Simulation summary

Crystal; Space group; System; Method; Remark; Result
CaMgP; I4/mmm; -; r²SCAN; -; "lattice constant a 4.128 Å; lattice constant c 14.95 Å"
As3 Ti4; No. 220; Zn on the As site, 1 in every 12 substituted; LDA; -; density of states within about 0.4 eV of the Fermi level 0.762 states/eV per atom
Ga2Al2N3P; Cmm2; neutral P-on-N antisite (site 2 of 2), 32-atom cell, from the pure elements; r²SCAN+D3(BJ); doubtful: it includes the strain energy of another functional's geometry; formation energy 1.31 eV
H1 K1 Pd1; No. 63; (100) face, film thickness 5.4 Å; LDA; doubtful: it includes the strain energy of another functional's geometry; surface energy 0.31 J/m²